Q: What does r2SCAN+D3(BJ) give for HgF (mercury fluoride) [I4/mmm] (under an applied pressure of 2 GPa)?
A: The frequency of the lowest Γ-point optical mode (negative values denote imaginary frequencies) is 44.92 cm-1.

Task: estimate the PET-OMAD-S (machine-learned potential) result for CaMgAgAuCd [C222_1] (at the lattice parameters of CaMgAgAuZn).
Answer: frequency of the lowest Γ-point optical mode (negative values denote imaginary frequencies) 16.35 cm-1

Task: estimate the DFT-PBEsol result for Al3NP2 [Imm2].
Answer: frequency of the lowest Γ-point optical mode (negative values denote imaginary frequencies) 136.6 cm-1, directionally averaged lattice thermal conductivity κ_L at room temperature 43.05 W m-1 K-1 and mean phonon thermal conductivity κ_ph at room temperature, excluding phonon-isotope scattering 43.06 W m-1 K-1

Q: What does MACE-MPA-0 (machine-learned potential) give for Cs2NaFeCl6 double perovskite [Fm-3m] (+1.5% shear strain between [001] and [110])?
A: The frequency of the lowest Γ-point optical mode (negative values denote imaginary frequencies) is 31.13 cm-1.

Task: estimate the PET-OMat-S (machine-learned potential) result for Mg4MnSe2Te3 [Imm2] (at the lattice parameters of Cd4MnSe2Te3).
Answer: frequency of the lowest Γ-point optical mode (negative values denote imaginary frequencies) 39.58 cm-1

Task: estimate the SevenNet-l3i5 (machine-learned potential) result for Li2ScRhO4 (lithium scandium rhodium oxide) [P2/m].
Answer: frequency of the lowest Γ-point optical mode (negative values denote imaginary frequencies) 84.94 cm-1

Q: What does optB88-vdW give for GeS2 [Pnnm]?
A: The frequency of the lowest Γ-point optical mode (negative values denote imaginary frequencies) is -112.0 cm-1.

Q: What does DFT-r2SCAN give for BaSr2Tl3S3Cl3 [Cm] (-1% biaxial strain in the (001) plane)?
A: The frequency of the lowest Γ-point optical mode (negative values denote imaginary frequencies) is 43.56 cm-1, the mean electronic dielectric constant ε_∞ is 4.167 and the mean long-wavelength refractive index is 2.041.

Q: What does vdW-DF2 give for CrIrS (chromium iridium sulfide) [Cmcm]?
A: The frequency of the lowest Γ-point optical mode (negative values denote imaginary frequencies) is 87.93 cm-1.

Task: estimate the MACE-MPA-0 (machine-learned potential) result for Nb3Mo2WB6 [C2].
Answer: frequency of the lowest Γ-point optical mode (negative values denote imaginary frequencies) 141.9 cm-1

Q: What does r2SCAN+D3(BJ) give for Te4Sb3AsSe2 [Cm]?
A: The frequency of the lowest Γ-point optical mode (negative values denote imaginary frequencies) is 39.05 cm-1.

Task: estimate the DFT-r2SCAN result for BeZnSe2 (beryllium zinc selenide) [Pmn2_1].
Answer: frequency of the lowest Γ-point optical mode (negative values denote imaginary frequencies) 69.06 cm-1, directionally averaged lattice thermal conductivity κ_L at room temperature 17.81 W m-1 K-1 and mean phonon thermal conductivity κ_ph at room temperature, excluding phonon-isotope scattering 19.12 W m-1 K-1

Task: estimate the SevenNet-0 (machine-learned potential) result for Cd2ZnTe3 (cadmium zinc telluride) [P3m1] (under biaxial strain of -0.5% in the (0001) plane).
Answer: frequency of the lowest Γ-point optical mode (negative values denote imaginary frequencies) 27.23 cm-1

Task: estimate the PET-OMAD-S+D3(BJ) (machine-learned potential) result for CaMgPCl [R-3m].
Answer: frequency of the lowest Γ-point optical mode (negative values denote imaginary frequencies) 82.42 cm-1

Q: What does PET-OMat-S (machine-learned potential) give for B2PAs [Pmc2_1] (under biaxial strain of -1.2% in the (001) plane)?
A: The frequency of the lowest Γ-point optical mode (negative values denote imaginary frequencies) is 139.6 cm-1.

Task: estimate the DFT-PBEsol result for ordered In0.8Al0.2Sb [I-4m2] (strained +0.75% in shear between [110] and [001]).
Answer: frequency of the lowest Γ-point optical mode (negative values denote imaginary frequencies) 34.01 cm-1

Task: estimate the DFT-HSE06 result for the Hf-Ru-Rh-Ga compound HfRuRhGa [F-43m] (ε_biax = +4.5% in the (001) plane, all other strains zero).
Answer: frequency of the lowest Γ-point optical mode (negative values denote imaginary frequencies) 138.8 cm-1

Q: What does vdW-DF2 give for O1-NiO2 [P-3m1] (+1.6% uniaxial strain along [1-100]) (remark: doubtful: it relaxed to a cell whose proportions differ from the given one's by over 8%)?
A: The frequency of the lowest Γ-point optical mode (negative values denote imaginary frequencies) is 445.5 cm-1.

Task: estimate the HSE12 result for SnPbGe2 (tin lead germanide) [Pmc2_1].
Answer: frequency of the lowest Γ-point optical mode (negative values denote imaginary frequencies) 31.54 cm-1

Q: What does DFT-r2SCAN give for CaS3 (calcium sulfide) [Aea2] (under biaxial strain of -1.5% in the (001) plane) (remark: doubtful: two programs disagree under PBEsol)?
A: The frequency of the lowest Γ-point optical mode (negative values denote imaginary frequencies) is 18.12 cm-1.

Q: What does BEEF-vdW give for AuGaS2 (gold gallium sulfide) [I-42d] (at the lattice parameters of AgGaS2)?
A: The frequency of the lowest Γ-point optical mode (negative values denote imaginary frequencies) is -52.48 cm-1.

Task: estimate the rVV10 result for SnMn2S6 [P-3m1].
Answer: frequency of the lowest Γ-point optical mode (negative values denote imaginary frequencies) 24.25 cm-1

Q: What does DFT-r2SCAN give for KHS [I4/m]?
A: The frequency of the lowest Γ-point optical mode (negative values denote imaginary frequencies) is 65.81 cm-1, the mean electronic dielectric constant ε_∞ is 3.155, the mean long-wavelength refractive index is 1.776 and the double refraction (n_e − n_o) is -0.088.

Task: estimate the DFT-PBEsol result for Gd3ScC (gadolinium scandium carbide) [Pm-3m].
Answer: frequency of the lowest Γ-point optical mode (negative values denote imaginary frequencies) 82.86 cm-1